| formula | space group | case | functional | remark | result |
|---|---|---|---|---|---|
| Ga in place of one Al atom 2.7 Å below the Al-terminated γ-TiAl(110) surface | - | indices of the four-atom cell | rev-vdW-DF2 | this method missed its lab check on pure metals | E_subst for Ga replacing Al, with μ(Ga) = E(GaH3, gas) − (3/2)E(H2, gas) and μ(Al) = E(solid Al) per atom -1.63 eV; segregation energy relative to the equivalent site 5.5 Å below the surface (negative if this site is favored) 0.02 eV |
| Sr + La system (two neutral atoms in free space) | - | lowest electronic state found, unrestricted calculation | scalar-relativistic ωB97M-V | unlike r2SCAN's | net number of unpaired spins at a separation of 1.5 Å 3; net number of unpaired spins at a separation of 2.2 Å 1; net number of unpaired spins at a separation of 2.4 Å 1; net number of unpaired spins at a separation of 2.6 Å 1 |
| gas-phase reaction e + TaCl2Br2 → TaCl2Br + Br⁺ + 2e | - | - | PBE0-D3(BJ)//ωB97X-D3(BJ) | not checked against measurements; a ground state's spin is unsure | 0 K thermochemical threshold energy 15.57 eV |
| substitutional N at the O site in amorphous InGaZnO4 | - | original local environment of the O site: 1 Ga at 1.90 Å, 1 Zn at 2.13 Å, 2 In at 2.18 and 2.25 Å | DD-PBE0 | a learned potential made the glass; not checked against measurements, and a related check on crystals missed; a single hole may be bound too weakly; one site in one model | (1+/0) CTL below the CBM 1.40 eV; (0/1-) CTL below the CBM 1.40 eV; (1+/0) CTL above the VBM 2.13 eV; (0/1-) CTL above the VBM 2.13 eV |
| gas-phase dissociative electron attachment e⁻ + SiF3(OMe) → SiF2(OMe)⁻ + F | - | - | CCSD(T)//ωB97X-D3(BJ) | not checked against measurements | 0 K thermochemical threshold energy 5.06 eV |
| H-Si(111) surface with each top Si atom singly terminated | - | etch step (*Si)GeH3 + H2O(g) → *SiH + GeH3(OH)(g) (H2O breaking the last Ge-Si back bond), computational cell spanning 1.15 nm² in the surface plane | rev-vdW-DF2//r2SCAN+rVV10 | r2SCAN+rVV10 missed its lab check on barriers | barrier height ΔE‡ above the adsorbed pre-reaction complex 1.69 eV; TS energy relative to isolated reactants 1.57 eV; reverse barrier from the adsorbed products 1.38 eV; overall E_a (max. rise from any state to a later one, incl. desorption) 1.69 eV |
| the second transition state in the aqueous cleavage of the Mo-O bond of MoO2(OH)-OMoO2OH (a cluster model of MoO3) by H2PO4⁻ | - | 3 further explicit waters, etchant at 1 mol/L, a path on which the metal first binds the new group; at this point: Mo-O breaks | B3LYP-D4/C-PCM | the vibrations don't confirm a saddle | Mo–O distance to the leaving group 3.580 angstrom |
| S at the coherent Cu(111)–2 ML h-BN interface | - | solute at the most compressed of the Cu sites, 0.66 nm² of interface per solute, matching 1:1 surface unit cells, rotated 0°, BN at 0.7% and 0.7% strain | r2SCAN+rVV10 | not checked against measurements; an idealized interface, with no sites tried inside the BN | ΔE_seg (bulk Cu substitutional reference, negative = exothermic segregation) -0.06 eV |
| glassy SiO2 | - | one triplet O2 molecule | transition-state theory on r2SCAN+rVV10 | not checked against measurements; a learned potential made the glass; the search can miss sites where the gas takes an electron or reacts; uncertain by an order of magnitude or more | 5-cell median of log₁₀ permeability at 25 °C in the dilute limit, with permeability in mol·m/(m²·s·Pa) -23.9 |
| c-CH(O)CH2CHCHCHCH/Mo(110) | - | - | optB88-vdW//rev-vdW-DF2 | the same calculation in rev-vdW-DF2 missed its lab check | formation energy w.r.t. H2O(g) + CH4(g) + H2(g) 3.59 eV |
| the aqueous half-reaction [PtCl3(OH)(H2O)2] + 2 e⁻ ⇌ [PtCl3(OH)]²⁻ + 2 H2O | - | - | ωB97M-V/SMD//B3LYP-D4 with 12 explicit outer waters plus a DLPNO-CCSD(T) correction found without them | the method's mean absolute error on like measurements is 0.09 V | E°_red (vs. SHE) 0.75 V |
| N on O's site in amorphous Ga-Zn oxide (Ga:Zn = 1:5) | - | at an O site originally bonded to Zn at 1.82 Å, Zn at 2.05 Å, Zn at 2.12 Å, Zn at 2.18 Å, Fermi level at the conduction band minimum, against ½N2 and ½O2 | HSE06 | a learned potential made the glass; not checked against measurements, and a related check on crystals missed; one site in one model | formation energy of the defect in the +1 charge state 6.05 eV; formation energy of the defect in the -1 charge state 3.46 eV |
| a free-standing (011) film of 8 cation layers cut from polar orthorhombic (Pca21) Hf0.5Zr0.5O2 | - | polar axis c, Hf and Zr in alternate planes, with 3 H2O taken up on each face per 37 Å² cell | r2SCAN+rVV10 | not checked against measurements | average cation–H2O bond length for 1-fold coordinated H2O on the negative polar surface 2.34 angstrom; mean q_Bader of H2O bound to 1 cation (P− surface) 0.01 e |
| NiAl | Pm-3m | (110) surface, unreconstructed | r2SCAN+rVV10 on rescaled PBEsol geometries | not checked against measurements | E_surf 2.0 J m⁻² |
| 2-atom copper nucleus on the clean TiC(100) surface | - | lowest-energy flat-lying configuration | r2SCAN+rVV10 | - | smallest Cu-Cu separation within the cluster 2.34 angstrom; shortest interatomic distance to C in the surface 1.88 angstrom; cluster charge by Bader (QTAIM) partitioning 0.14 e; total Hirshfeld spin moment of the cluster 0.6 Bohr magnetons; E_adh, frozen free-cluster reference (positive = bound) 3.84 eV |
| amorphous Si3N4 with 4.3 F and 4.3 NH per nm² | - | surface N atom (bonded to 3 Si; 3.1 Å below the surface's top heavy atom) | HSE06 ΔSCF on r2SCAN+rVV10 geometries | its lab check passed, but had no case like this; one small patch, and a learned potential made the glass; the surface is metastable, as it has a lower form | nitrogen 1s ionisation energy referred to the vacuum level and calibrated against one measured line 402.22 eV |